Task: estimate the ωB97M-V without VV10//ωB97X-D3(BJ) result for gaseous HfF4(PMe3) (name: tetrafluoro(trimethylphosphine)hafnium).
Answer: dipole moment 6.48 D

Q: What does ωB97M-V without VV10//ωB97X-D3(BJ) give for gaseous RuEt (name: ethylruthenium) (remark: a species has a lower, rearranged form)?
A: The dipole moment is 1.61 D.

Q: What does PBE0-D3(BJ) give for gaseous RuF3?
A: The dipole moment is 2.51 D, the HOMO energy is -8.29 eV, the computed HOMO-LUMO gap is 3.76 eV, the zero-point energy is 15.0 kJ/mol, the standard entropy at 298 K is 321 J/(mol K) and the harmonic wavenumber of the strongest infrared band is 700 cm-1.

Q: What does ωB97X-D3(BJ) give for gaseous WO(NH2NH)Cl3?
A: The dipole moment is 7.17 D.

Q: What does ωB97X-D3(BJ) give for gaseous Mo(SiH3)2Cl4?
A: The dipole moment is 0.70 D.

Q: What does ωB97M-V without VV10//ωB97X-D3(BJ) give for gaseous In(iPr-fmd)2 (name: bis(N,N'-diisopropylformamidinato)indium)?
A: The dipole moment is 1.33 D.

Task: estimate the ωB97M-V without VV10//ωB97X-D3(BJ) result for gaseous MnCl3 (name: manganese trichloride).
Answer: dipole moment 0.60 D

Q: What does ωB97M-V without VV10//ωB97X-D3(BJ) give for gaseous Ir(iPr-amd)(CO) (name: carbonyl(N,N'-diisopropylacetamidinato)iridium)?
A: The dipole moment is 4.58 D.

Q: What does PBE0-D3(BJ) give for gaseous Ta(NMe2)4?
A: The dipole moment is 0.00 D, the HOMO energy is -3.61 eV, the computed HOMO-LUMO gap is 3.31 eV, the zero-point energy is 854.8 kJ/mol, the standard entropy at 298 K is 619 J/(mol K) and the harmonic wavenumber of the strongest infrared band is 2969 cm-1.

Task: estimate the ωB97M-V without VV10//ωB97X-D3(BJ) result for gaseous AuCl(CO) (name: carbonylchlorogold).
Answer: dipole moment 4.34 D

Q: What does scalar-relativistic r²SCAN give for an isolated pair of neutral Al and Mo atoms (lowest electronic state found, positive if the Mo end is positive)?
A: The dipole moment (0.5 Å apart) is 4.13 D, the dipole moment (0.6 Å apart) is 5.22 D, the dipole moment (0.7 Å apart) is 4.25 D, the dipole moment (0.8 Å apart) is 2.88 D, the dipole moment (0.9 Å apart) is 1.75 D and the dipole moment (1 Å apart) is 1.30 D.

Q: What does PBE0-D3(BJ) give for gaseous Ag(acnac) (acnac: 4-methylamino-3-penten-2-onato)?
A: The dipole moment is 2.62 D, the HOMO energy is -5.59 eV, the computed HOMO-LUMO gap is 3.83 eV, the zero-point energy is 400.0 kJ/mol, the standard entropy at 298 K is 435 J/(mol K) and the harmonic wavenumber of the strongest infrared band is 1526 cm-1.

Q: What does PBE0-D3(BJ) give for gaseous Zr(NEt2)(OMe)3?
A: The dipole moment is 0.17 D, the HOMO energy is -5.92 eV, the computed HOMO-LUMO gap is 5.67 eV, the zero-point energy is 687.6 kJ/mol, the standard entropy at 298 K is 618 J/(mol K) and the harmonic wavenumber of the strongest infrared band is 1212 cm-1.

Task: estimate the PBE0-D3(BJ) result for gaseous Ti(CH2SiMe3)Cl3.
Answer: dipole moment 2.54 D, HOMO energy -8.22 eV, computed HOMO-LUMO gap 5.32 eV, zero-point energy 370.0 kJ/mol, standard entropy at 298 K 526 J/(mol K) and harmonic wavenumber of the strongest infrared band 864 cm-1

Task: estimate the ωB97M-V without VV10//ωB97X-D3(BJ) result for gaseous Se(SiMe3)F (name: fluoro(trimethylsilyl)selenium).
Answer: dipole moment 3.14 D

Task: estimate the PBE0-D3(BJ) result for gaseous PdF2 (remark: spin-orbit coupling is treated only roughly; a ground state's spin is unsure).
Answer: dipole moment 0.00 D, HOMO energy -8.83 eV, computed HOMO-LUMO gap 3.34 eV, zero-point energy 9.4 kJ/mol, standard entropy at 298 K 268 J/(mol K) and harmonic wavenumber of the strongest infrared band 675 cm-1

Task: estimate the ωB97M-V without VV10//ωB97X-D3(BJ) result for gaseous Ru(chd)(CO) (name: carbonyl(1,3-cyclohexadiene)ruthenium).
Answer: dipole moment 2.81 D

Q: What does scalar-relativistic r²SCAN give for an isolated pair of neutral Cl and I atoms (lowest electronic state found, positive if the I end is positive)?
A: The dipole moment (0.25 Å apart) is 4.02 D, the dipole moment (0.3 Å apart) is -0.56 D, the dipole moment (0.35 Å apart) is -3.62 D, the dipole moment (0.4 Å apart) is -3.73 D, the dipole moment (0.45 Å apart) is -3.67 D and the dipole moment (0.5 Å apart) is -3.26 D.

Task: estimate the ωB97M-V without VV10//ωB97X-D3(BJ) result for gaseous AsBr3 (name: arsenic tribromide).
Answer: dipole moment 1.29 D

Task: estimate the ωB97M-V without VV10//ωB97X-D3(BJ) result for gaseous GeF4 (name: germanium tetrafluoride).
Answer: dipole moment 0.00 D

Task: estimate the PBE0-D3(BJ) result for gaseous MoCl5(C2H4).
Answer: dipole moment 3.03 D, HOMO energy -7.59 eV, computed HOMO-LUMO gap 2.55 eV, zero-point energy 160.3 kJ/mol, standard entropy at 298 K 467 J/(mol K) and harmonic wavenumber of the strongest infrared band 378 cm-1

Q: What does ωB97M-V without VV10//ωB97X-D3(BJ) give for gaseous [AlMe2(OiPr)]2 (name: isopropoxodimethylaluminium dimer)?
A: The dipole moment is 0.09 D.

Task: estimate the scalar-relativistic r²SCAN result for an isolated pair of neutral K and Xe atoms (lowest electronic state found, positive if the Xe end is positive).
Answer: dipole moment (0.6 Å apart) -3.22 D, dipole moment (0.7 Å apart) -1.18 D, dipole moment (0.8 Å apart) -1.27 D, dipole moment (0.9 Å apart) -1.36 D, dipole moment (1 Å apart) -1.27 D and dipole moment (1.1 Å apart) 0.57 D

Task: estimate the scalar-relativistic r²SCAN result for the nickel–silver neutral-atom pair in isolation (for the lowest state found, signed by the polarity of the silver end).
Answer: dipole moment (2.2 Å apart) 0.22 D